Compound  Symmetry  System  Functional  Result
(012)-oriented orthorhombic Cr$_2$AsP surface  Pmmn  -  r²SCAN  E$_{vac}$ − E$_F$ 4.5 eV
cubic Ti$_{12}$Mn$_{12}$N$_5$  F-43m  double counting: fixed, bands: r2scan, kelvin: 600  r2SCAN+DMFT at 600 K with a fixed double counting  proportion of states on the magnetic ions at the poorer edge of the DMFT band gap, defined as 0 if the gap is absent or set by a broad band 0.00 %